InGaZnO₄ in a low-density amorphous state at 5.53 g/cm³, In atom (neighbours O at 2.12, 2.17, 2.19, 2.24, 2.24 and 2.25 Å; nearest metal In at 3.19 Å; 2.73 Å from the defect) at interstitial H (charge +1; as a hydroxyl; nearest metals In at 2.7 Å, In at 2.7 Å, Ga at 2.9 Å, In at 3.6 Å and Ga at 4.0 Å)
functional: HSE06 ΔSCF on r2SCAN geometries
remark: not checked against measurements; a learned potential made the glass; without the cell's charged background, about 0.2 eV higher per unit of positive charge
In 3d core-level shift (CLS) from the mean In binding energy in the pristine film: 0.13 eV